Computed values

Task: estimate the r²SCAN+rVV10 result for the reaction As-As + HCl → As-Cl + H-As of one molecule with one As-As bond in a-As2Se3 (at one 2.5 Å bond picked as typical, with the attacked As bonded to 2 Se and 1 As, and the leaving As to 2 Se and 1 As at angles of 89° and 101° to the bond, in the product) (remark: a learned potential made the glass).
Answer: net Bader charge of the arsenic atom under attack 0.76 e, Bader effective charge of the departing As atom 0.62 e, Bader charge of the chlorine from the molecule -0.48 e and QTAIM charge of the transferred H atom -0.22 e